Compound  Symmetry  System  Theory  Remark  Result
aqueous Ga(OH)2(H2O)-OGa(OH)2(H2O) + H3PO4 reaction (Ga–O cleavage, Ga2O3 cluster model)  -  3 additional explicit water molecules, 1 M etchant, pathway in which the metal first binds the incoming group  LC-ωPBE-D3(BJ)/SMD//B3LYP-D4  this method missed its lab check; includes the metal's uptake of water; the metal may hold too few waters; forms with a further bridge, which can be much lower, were left out  Gibbs free energy of association of the separated reactants into the reactant complex at 25 °C -9.3 kJ/mol; relative Gibbs energy of TS1 (Ga-O formation, 25 °C, separated reactants taken as zero) 7.6 kJ/mol; relative Gibbs energy ΔG of the intermediate (bond uncleaved, incoming non-water group bound to the metal, 25 °C, separated reactants as zero) -40.0 kJ/mol; Gibbs energy of the Ga–O cleavage transition state (TS2) at 25 °C measured from the reactants at infinite separation -9.9 kJ/mol; Gibbs free energy of the product complex relative to the separated reactants at 25 °C -27.3 kJ/mol
bromine–molybdenum neutral-atom pair in isolation  -  head-on impact, CM-frame energies, lowest electronic state obtained  scalar-relativistic CCSD(T)  not checked against measurements  minimum interatomic separation R_min in a collision at 1000 eV 0.633 Å; minimum interatomic separation R_min in a collision at 3000 eV 0.4563 Å
a-In-Zn-O (cation ratio In:Zn = 5:1)  -  In atom (bonded to 5 O at 2.06 to 2.29 Å), defect-free, melt-quenched sample 1  r2SCAN with semicore states  such values missed their lab check, which had only other elements; a learned potential made the glass  QCC C_Q for In-115 -292 MHz
gas-phase dissociative ionization e⁻ + GeMe(OH)2 → Ge(OH)2⁺ + CH3 + 2 e⁻  -  -  CCSD(T)//ωB97X-D3(BJ)  not checked against measurements  thermochemical onset at 0 K 10.75 eV
Al(CH3)2F on RuAl(100) with Al termination and an F precoverage of 13.0 per nm²  -  periodic surface cell of 1.07 square nanometres  r2SCAN+rVV10//rev-vdW-DF2  the same calculation in rev-vdW-DF2 missed its lab check on clean surfaces; the layer rearranges into a higher form than its reference, and a lower one may exist; an adsorbed state may be short-lived  adsorption energy, with more negative values meaning stronger binding -0.21 eV; weakening of adsorption relative to the clean surface (positive if weaker) 1.97 eV
isolated Cu adatom on Cu(100) with 0.25 ML of Mn substituted into the surface layer  -  -  PBEsol  not checked against measurements; the added element's arrangement is assumed  Ea for hopping along the fast-diffusion direction 0.620 eV; adatom–surface atom exchange barrier, Eex 0.941 eV
α-quartz silicon dioxide  P3221, No. 154  Sn-on-Si substitution adjacent to interstitial H, charge state -1, C1 symmetry  r2SCAN  -  H–O bond length at the defect (72-site supercell, single k-point) 0.992 Å; d(H···O) to the closest acceptor faced by the defect H (72-site supercell, 1 k-point) 1.529 Å; total magnetic moment (spin contribution) 0 μB
SiH2(NH2)–NHSiH3 + HF reaction in water (Si–N cleavage, cluster model of H-rich nitride or polysilazane)  -  1 M etchant, 3 more waters treated explicitly, associative channel  r2SCAN-D4/SMD//B3LYP-D4  this method missed its lab check; in ωB97M-V/SMD it lies below a neighboring minimum, so is no barrier from that side  ΔG(TS3, Si–N cleavage) vs. separated reactants at 25 °C -45.7 kJ/mol
oxygen vacancy near the Al2O3/Al0.25Ga0.75N(0001) interface  -  1.1 Å into amorphous Al2O3 from interface 2 (N face, (000-1), of Al0.25Ga0.75N)  HISS  one site in one model; a metastable level in HSE06; a nearby site is lower; a lower state of another sort isn't counted; the defect moves or rebonds away from this site; a lower structure may be missing; the same calculation in HSE06 missed its lab check  (+2/+1) charge transition level above the VBM of Al0.25Ga0.75N 2.30 eV
gas-phase dissociation GeH3(SMe) → GeH3 + SMe  -  -  B2GP-PLYP-D3(BJ)//ωB97X-D3(BJ)  not checked against measurements  ΔE_diss(0 K) 3.14 eV
the gas-phase reaction Al(CH3CH(CH3)O)(CH3)2 + SiH(OSiH3)3 → Al(Si(OSiH3)3)(CH3)2 + CH3CH(CH3)OH  -  second reactant: a molecular model of a hydride; surface modeled: silica  transition-state theory with Eckart tunneling on PW6B95-D3(BJ)//ωB97X-D3(BJ)  not checked against measurements; another of the model's groups binds in the highest saddle, which may lie too low  log10 rate constant (cm3 molecule-1 s-1, 100 °C, high-P limit) -32.1; log10 rate constant (cm3 molecule-1 s-1, 200 °C, high-P limit) -28.8; log10 rate constant (cm3 molecule-1 s-1, 300 °C, high-P limit) -26.6; log10 rate constant (cm3 molecule-1 s-1, 400 °C, high-P limit) -25.0
SiH2I2(ads) → SiH2I(ads) + I(ads) on Si-terminated CoSi2(111)  -  -  harmonic transition-state theory on RPBE//rev-vdW-DF2  -  common logarithm of the rate constant of the back reaction in s⁻¹ per site, at 300 °C and unit coverages -1.3; log10 of the reaction probability per incident gas molecule at 300 °C -11.6
zircon-type hafnium orthosilicate  -  P-on-Si substitution adjacent to interstitial H, charge state -2, C1 symmetry  PBEsol at r2SCAN's lattice  the structure may be metastable in r2SCAN  shortest H–Si bond length at the defect 1.582 Å; average distance between the defect P atom and 3 neighboring O atoms 1.593 Å
m-hafnium dioxide  -  C-on-O substitution adjacent to a Lu-on-Hf substitution, C1-symmetric defect at the 3-fold O site, q = +3  RPBE at r2SCAN's lattice  the structure may be metastable in r2SCAN  average distance between the defect C atom and 2 neighboring O atoms 1.330 Å
aqueous InCl2(H2O)-NH2 + HCl reaction (In–N cleavage, InN cluster model)  -  via initial addition of the incoming ligand to the metal, 1 M etchant as a preformed complex, 3 added explicit waters  ωB97M-V/C-PCM//B3LYP-D4  this method missed its lab check; includes the metal's uptake of water; the metal may hold too few waters  Gibbs free energy of association of the separated reactants into the reactant complex at 25 °C -73.7 kJ/mol; relative Gibbs energy of TS1 (In-Cl formation, 25 °C, separated reactants taken as zero) -47.8 kJ/mol; relative Gibbs energy ΔG of the intermediate (bond uncleaved, incoming non-water group bound to the metal, 25 °C, separated reactants as zero) -86.1 kJ/mol; Gibbs energy of the In–N cleavage transition state (TS2) at 25 °C measured from the reactants at infinite separation -34.1 kJ/mol; Gibbs free energy of the product complex relative to the separated reactants at 25 °C -67.0 kJ/mol
beryllium–argon neutral-atom pair in isolation  -  zero of energy at infinitely separated atoms, lowest electronic state obtained  scalar-relativistic LDA  not checked against measurements  interatomic potential at 0.07 Å 9328.8 eV; interatomic potential at 0.1 Å 5545.4 eV; interatomic potential at 0.125 Å 3912.3 eV; interatomic potential at 0.15 Å 2907.5 eV; interatomic potential at 0.2 Å 1780.8 eV; interatomic potential at 0.25 Å 1176.2 eV